Crystal & Theory & Remark & Adsorption energy from the free atom (negative if bound) [eV] \\
\hline
single Ti atom adsorbed on Cu(110) & DFT (PBEsol) & the same calculation in r2SCAN+rVV10 missed its lab check on metal adatoms; the adatom is metastable, as it's lower once it enters or rearranges the surface & -4.639 \\